{"compound": "Zn₂AlPN₄", "space_group": "I4̄, no. 82", "method": "r²SCAN", "effective mass of electrons [mₑ]": 0.35}
{"compound": "TiMoNbO₆", "space_group": "P3̄1c, no. 163", "method": "MACE-MPA-0 (machine-learned potential)", "remark": "not the ground state", "K0 [GPa]": 172}
{"compound": "ordered Au₂Cd₀.₅Hg₀.₅Br₄", "space_group": "Amm2, no. 38", "method": "r²SCAN", "remark": "doubtful: two programs disagree under PBEsol", "average nearest-neighbour interatomic distance [angstrom]": 2.487, "cell length a [angstrom]": 9.132, "cell parameter along the b axis [angstrom]": 8.721, "unit-cell parameter c [angstrom]": 11.13, "average distance from the Au site to its 4 nearest neighbors [angstrom]": 2.693}
{"compound": "FePb₂C₆P₆", "space_group": "P3̄, no. 147", "method": "LDA", "remark": "doubtful: it includes the strain energy of another functional's geometry", "ΔEf [eV/atom]": 1.13}
{"compound": "Sn₃Ge₂Si₇", "space_group": "P3m1, no. 156", "system": "+2% biaxial strain in the (11-20) plane, other dimensions held", "method": "HISS+SOC", "computed Eg [eV]": 0.71}
{"compound": "LiNbO3-type ZnTiO3", "space_group": "R3c", "method": "PBEsol", "elastic tensor component C33 [GPa]": 257.7, "elastic tensor component C44 [GPa]": 65.57, "ν (Hill average)": 0.329, "longitudinal sound speed in the polycrystalline material [km/s]": 7.449, "polycrystalline transverse sound velocity [km/s]": 3.763, "elastic-constant Debye temperature TD [K]": 578.7}
{"compound": "Sr₅Bi₂OTe", "space_group": "P4/mmm, no. 123", "method": "GLLB-SC", "effective mass of electrons [mₑ]": 0.27}
{"compound": "Cu₂NiO₂", "space_group": "C2/c, no. 15", "system": "spins up-down-up-down", "method": "r2SCANh", "magnetization M [Bohr magnetons per atom]": 0.00}